Simulation summary

According to HISS, the (010) facet of SmSeO₃Cl [#62] (3.6 Å slab) has a max. atomic spin moment m_s of 4.862 μ_B. At the r²SCAN level, a neutral Hg-on-Si antisite in Li2HgSiSe4 [I-42m] (32-atom cell, from the pure elements) shows an E_form of 3.44 eV. According to r²SCAN, CaZn₃RuO₆ [#167] has a density of 5.413 g/cm^3, an average nearest-neighbor distance of 1.965 angstrom, a unit-cell parameter a of 9.115 angstrom, a lattice parameter c of 11.09 angstrom, a mean interatomic distance between calcium and its 6 nearest neighbouring atoms of 2.354 angstrom and a mean interatomic distance between zinc and its 6 nearest neighbouring atoms of 2.317 angstrom. According to rVV10, Hg substituting for As (site 1 of 2) in monoclinic As2Se3 [P21/c] (1 in 16) has an energy of substitution of 1.03 eV. According to HISS, the (100) facet of Cs₂TlVSe₄ [#121] (4.2 Å slab) has a calculated minimum direct band gap of 2.876 eV. According to r²SCAN, the point defect Si_Al (site 2 of 2) in InGaAlSb₃ [#156] (x_Si = 25%) (remark: doubtful) has a net magnetic moment of the simulation cell (spin only) of 0.120 μ_B and a max. atomic spin moment m_s of 0.045 μ_B. According to r²SCAN, MnCu₂Zn₆ [#12] (remark: not the ground state) has a density of electronic states g(E) within roughly 0.2 eV on either side of the Fermi level of 0.329 states/eV per atom, a degree of spin polarisation around E_F of -27.98 % and a max. atomic spin moment m_s of 3.862 μ_B. At the HSE06 level, the (100) facet of TiWCu [#129] (6.3 Å slab) (remark: doubtful: it includes the strain energy of another functional's geometry) shows a surface formation energy of 2.98 J m-2. At the r²SCAN level, La₂Rh₄Ge₃Si [#115] shows a density of electronic states g(E) within roughly 0.4 eV on either side of the Fermi level of 0.561 states/eV per atom. According to HSE06, the (110) facet of RhSn₄ [#68] (5.5 Å slab) has an electron work function of 4.49 eV. According to r²SCAN+D3(BJ), Hf₂TiSSe₅ [#156] has a unit-cell parameter a of 3.668 angstrom and a lattice parameter c of 18.28 angstrom. According to r²SCAN, RbO₂Cl [#63] has an average volume per atom of 19.9 Å3/atom. According to PBEsol, the (101) surface of Ir3Si [I4/mcm] (6.6 Å film) has a density of electronic states g(E) within roughly 0.2 eV on either side of the Fermi level of 0.871 states/eV per atom. According to r²SCAN, Li₅ZnCu [#5] (remark: doubtful: the k-mesh, or the interpolation on it, may be too coarse) has an average nearest-neighbor distance of 2.589 angstrom. According to HSE06, the (010) facet of Hf₃BSe₃ [#11] (3.6 Å slab) has a calculated energy band gap of 0.15 eV. At the MACE-MPA-0 (machine-learned potential) level, Mo₃WCr₂Pd₂N₂ [#69] shows a ΔE_f of -0.16 eV atom⁻¹. According to PBEsol, the (001) facet of Sr₃SeTe₂ [#71] (20.6 Å slab) has an IP of 4.29 eV. According to r²SCAN+D3(BJ)-ATM, the (010) facet of HfTi₂Sb [#63] (10.0 Å slab) has a density of electronic states g(E) within roughly 0.2 eV on either side of the Fermi level of 0.995 states/eV per atom. At the LDA level, Pb substituting for In (site 4 of 4) in In7As5Sb2 [I-4m2] (1 in 14) shows a calculated E_LUMO − E_HOMO of 0.000 eV. According to N12, the neutral point defect v_As in AlB₃P₃As [#6] (calculated in a cell of 32 atoms) (remark: doubtful: the moment doesn't fit the electron count, so bands are partly filled on this k-mesh) has a net magnetic moment of the simulation cell (spin only) of 0.852 μ_B and a max. atomic spin moment m_s of 0.219 μ_B. At the PBEsol level, NbGe₂ [#181] shows a density of electronic states g(E) within roughly 0.2 eV on either side of the Fermi level of 0.414 states/eV per atom, a G_Hill of 117.8 GPa, a Hill Young's modulus E_H of 283.4 GPa, an elastic stiffness c11 of 298.7 GPa, an elastic stiffness c12 of 75.07 GPa and an elastic stiffness c13 of 72.43 GPa. According to HSE06, the (010) surface of Ti3VC2N2 [Cm] (7.4 Å film) has a density of electronic states g(E) within roughly 0.2 eV on either side of the Fermi level of 0.307 states/eV per atom. At the r²SCAN level, the (001) facet of BaPdZn₂ [#63] (7.6 Å slab) shows an electron work function of 3.46 eV. At the PBEsol level, FeCoPd₂Mn₂Ni₂ [#10] (remark: doubtful) shows a density of electronic states g(E) within roughly 0.4 eV on either side of the Fermi level of 1.139 states/eV per atom, a degree of spin polarisation around E_F of -27.85 %, a highest Γ-point phonon frequency of the simulation cell of 312.6 cm^-1 and a max. atomic spin moment m_s of 2.775 μ_B.